{"compound": "clean α-Al2O3(0001) slab", "system": "Si atom (bonded to 3 H and N; one of 2 alike) of intact adsorbed trisilylamine, coverage 0.73 per nm²", "method": "r2SCAN ΔSCF on r2SCAN+rVV10 geometries", "remark": "not checked against measurements; at best metastable, as a reacted form is lower", "Si 2p3/2 binding energy shift relative to Si bonded to 3 H and N in gas-phase SiH3(NSi2H6) [eV]": -0.84, "initial-state part of the Si 2p3/2 shift (relative to Si bonded to 3 H and N in gaseous SiH3(NSi2H6)) [eV]": 0.07, "final-state (screening) part of the Si 2p3/2 shift (relative to Si bonded to 3 H and N in gaseous SiH3(NSi2H6)) [eV]": -0.91}
{"compound": "clean (111) surface of copper", "system": "Si atom (bonded to H and 3 C) of intact adsorbed SiHMe3, coverage 1.14 per nm²", "method": "PBEsol ΔSCF on r2SCAN+rVV10 geometries", "remark": "not checked against measurements", "core-level Si 2p3/2 binding-energy shift (relative to Si bonded to H and 3 C in gaseous SiHMe3, after adding the adsorbate-free surface's work function) [eV]": -0.88}
{"compound": "am-SiO2 with a surface OH concentration of 4.1 per nm²", "system": "Si atom (in Cl3Si2; bonded to 3 Cl and Si) of the adsorbed product of the step O-H* + (O)2Si(SiCl3)Cl* → (O)3Si(SiCl3)* + HCl (earlier: Si2Cl6 binds at O-H and loses Cl as HCl, then the grafted group loses Cl as HCl to another O-H; SiCl3 = trichlorosilyl), coverage 0.69 per nm²", "method": "r2SCAN ΔSCF on r2SCAN+rVV10 geometries", "remark": "not checked against measurements; one small patch, and a learned potential made the glass; the surface is metastable, as it has a lower form; the product may have lower forms", "ΔEB(Si 2p3/2) relative to Si coordinated by 3 Cl and one Si in Si2Cl6 gas [eV]": -0.63, "initial-state Si 2p3/2 binding energy shift with respect to Si bound to 3 Cl and another Si in gaseous Si2Cl6 [eV]": -0.21, "final-state contribution to the Si 2p3/2 core-level shift relative to Si bonded to 3 Cl and Si in gas-phase Si2Cl6 [eV]": -0.42}
{"compound": "clean (110) surface of tungsten", "system": "Si atom (in F3Si; bonded to 3 F, and to W of the surface) of reacted SiF4 (split into F3Si (on W) and F (on W)), coverage 0.88 per nm²", "method": "r2SCAN ΔSCF on r2SCAN+rVV10 geometries", "remark": "not checked against measurements; other products may be lower", "ΔBE(Si 2p3/2) vs. Si bonded to 4 F in gas-phase SiF4, after adding the work function Φ of the adsorbate-free surface [eV]": -5.17, "initial-state contribution to ΔCEBE(Si 2p3/2) w.r.t. Si bonded to 4 F in an isolated SiF4 molecule, with the work function φ of the adsorbate-free slab added [eV]": -1.12, "Si 2p3/2 binding-energy shift due to final-state effects, relative to silicon bonded to 4 fluorine atoms in gaseous SiF4, after adding the work function of the surface without adsorbates [eV]": -4.05}
{"compound": "clean RuAl(110)", "system": "Si atom (in C5H16NSi2; bonded to N and 3 C) of reacted SiMe3(NHSiMe3) (split into C5H16NSi2 (on Ru) and CH3 (on Ru)), coverage 1.00 per nm²", "method": "PBEsol ΔSCF on r2SCAN+rVV10 geometries", "remark": "not checked against measurements; other products may be lower", "core-level Si 2p3/2 binding-energy shift (relative to Si bonded to N and 3 C in gaseous SiMe3(NHSiMe3), after adding the adsorbate-free surface's work function) [eV]": -0.31}
{"compound": "bare Mo(110)", "system": "Si atom (bonded to 4 Mo of the surface) of reacted SiH2I2 (split into Si (on Mo), 2 × H (on Mo) and 2 × I (on Mo)), coverage 0.89 per nm²", "method": "PBEsol ΔSCF on r2SCAN+rVV10 geometries", "remark": "not checked against measurements; other products may be lower", "Si 2p3/2 core-level shift relative to Si bonded to 2 H and 2 I in gas-phase SiH2I2 after adding the work function of the adsorbate-free surface [eV]": -4.77}
{"compound": "am-HfO2 with a surface OH concentration of 6.7 per nm²", "system": "Si atom (bonded to N and 3 C) of intact adsorbed SiMe3(NMe2), coverage 0.84 per nm²", "method": "r2SCAN ΔSCF on r2SCAN+rVV10 geometries", "remark": "not checked against measurements; one small patch, and a learned potential made the glass", "Si 2p3/2 binding energy shift with respect to Si bound to one N and 3 C in gaseous (dimethylamino)trimethylsilane [eV]": -0.47, "initial-state part of the Si 2p3/2 shift (relative to Si bonded to N and 3 C in gaseous SiMe3(NMe2)) [eV]": 0.55, "final-state (screening) part of the Si 2p3/2 shift (relative to Si bonded to N and 3 C in gaseous SiMe3(NMe2)) [eV]": -1.02}
{"compound": "clean a-InGaZnO4 slab", "system": "Si atom (in C2H8NSi; bonded to 2 H and N, and to O of the surface) of reacted SiH3(NMe2) (split into C2H8NSi (on O and Zn) and H (on Ga)), coverage 0.86 per nm²", "method": "HSE06 ΔSCF on r2SCAN+rVV10 geometries", "remark": "not checked against measurements; one small patch, and a learned potential made the glass; other products may be lower", "core-level Si 2p3/2 binding-energy shift (relative to Si bonded to 3 H and N in gaseous SiH3(NMe2)) [eV]": 0.87}
{"compound": "clean Si(100)-p(2×2) with buckled dimers", "system": "Si atom (in SiH3; bonded to 3 H, and to Si of the surface; one of 2 alike) of reacted Si2H6 (split into 2 × SiH3 (on Si)), coverage 0.85 per nm²", "method": "HSE06 ΔSCF on r2SCAN+rVV10 geometries", "remark": "not checked against measurements; other products may be lower", "ΔEB(Si 2p3/2) relative to Si coordinated by 3 H and one Si in Si2H6 gas [eV]": -1.66}
{"compound": "(0001) surface of β-Si3N4 with NH2 and NH coverages of 6.0 and 6.0 nm⁻²", "system": "Si atom (in Cl4H2NSi2; bonded to 3 Cl and Si) of the adsorbed product of the step N-Si(SiCl3)Cl2* + NH3 → N-Si(SiCl3)Cl(NH2)* + HCl (earlier: Si2Cl6 binds at N-H and loses Cl as HCl; SiCl3 = trichlorosilyl), coverage 0.67 per nm²", "method": "r2SCAN ΔSCF on r2SCAN+rVV10 geometries", "remark": "not checked against measurements; the product may have lower forms", "ΔEB(Si 2p3/2) relative to Si coordinated by 3 Cl and one Si in Si2Cl6 gas [eV]": -2.23, "initial-state Si 2p3/2 binding energy shift with respect to Si bound to 3 Cl and another Si in gaseous Si2Cl6 [eV]": -1.39, "final-state contribution to the Si 2p3/2 core-level shift relative to Si bonded to 3 Cl and Si in gas-phase Si2Cl6 [eV]": -0.84}